Computed values

Task: estimate the MACE-MPA-0 (machine-learned potential) result for the indium scandium aluminum oxide InScAl2O6 [I-42m].
Answer: formation energy -2.73 eV atom⁻¹

Task: estimate the GGA-PBEsol result for ordered Cd0.5Zn0.5O [P3m1].
Answer: volume per atom 14.0 Å³ per atom

Task: estimate the r²SCAN result for the Au-Ag-Sn compound AuAgSn2 [P3m1] (cell parameters taken from AuCuSn2).
Answer: mean nearest-neighbor separation 2.706 Å and Ag-site bond length averaged over the 8 nearest neighbours 2.756 Å

Task: estimate the GGA-PBE result for RuFe2Ni [P4/mmm] (at 15 GPa).
Answer: density of states within about 0.2 eV of the Fermi energy 1.141 states/eV per atom, spin polarization near the Fermi level -10.17 % and largest atomic spin magnetic moment 2.202 Bohr magnetons

Task: estimate the GGA-PBEsol result for titanium(IV) sulfide [P-3m1] (+1.5% (0001) biaxial strain, out-of-plane dimension fixed).
Answer: ⟨v_F⟩ 3.120 10⁵ m/s

Task: estimate the EAM (force field) result for the Au-Cu-Al compound AuCuAl4 [I422] (uniaxial strain ε = +2% along [001]).
Answer: E_strained − E_unstrained 0.945 meV atom⁻¹ and applied uniaxial stress (σ > 0 for tension) 0.883 GPa

Q: What does GGA-PBE give for the lithium nickel aluminum oxide Li2NiAlO4 [C2/m] (+1.5% isotropic strain within the (001) plane)?
A: The density of states within about 0.2 eV of the Fermi energy is 0.204 states/eV per atom, the spin polarization near the Fermi level is 99.99 % and the largest atomic spin magnetic moment is 0.769 Bohr magnetons.

Q: What does r²SCAN give for ordered Co2Ge0.5Sn0.5 [P-6m2] (at a pressure of 7.5 GPa)?
A: The density of states within about 0.2 eV of the Fermi energy is 0.990 states/eV per atom.